First-principles data

According to PET-OMAD-S (machine-learned potential), Al3 Ca2 Ga1 La2 Si4 (Cm) has a ΔEf of -0.51 eV per atom.